Computed values

Compound, Space group, Case, Method, Remark, Result
NaCl-type gadolinium bismuthide, -, "(001) surface plane, 15.7-Å-thick slab", CHGNet 0.3.0 (machine-learned potential), -, surface energy 0.25 J/m2
Cu₂CdSiS₃Se, #8, "chlorine substituting for sulfur (Cl_S) (site 1 of 2), 1 of 12 replaced", DFT-HSE06, doubtful: it includes the strain energy of another functional's geometry, substitution energy 1.82 eV
Ta₂NiAl₃, #166, -, LDA (VWN), -, density of states within about 0.4 eV of the Fermi level 0.572 states/eV per atom
Ba₂SrAg₂, #127, "neutral strontium-on-silver antisite (Sr_Ag), vs. pure elements, 30 atoms/cell", DFT-PBEsol, -, formation energy 1.66 eV
ordered Cd₀.₂₅Hg₀.₂₅Zn₀.₅S, #6, "neutral zinc-on-cadmium antisite (Zn_Cd), vs. pure elements, 32 atoms/cell", DFT-HSE06, -, formation energy -0.45 eV
Mg3N2, P63/mmc, "(10-10) surface, 12.0 Å film", DFT-HSE06, -, surface energy 1.39 J/m2
W₄Mo₄Cr, #69, "(010) surface plane, 14.0-Å-thick slab", SG4, doubtful: it includes the strain energy of another functional's geometry, surface energy 3.68 J/m2
SiGe7, Cm, -, DFT (LDA), doubtful: it includes the strain energy of another functional's geometry, energy of mixing from Si and Ge in the P63/mmc structure 6.731 meV/atom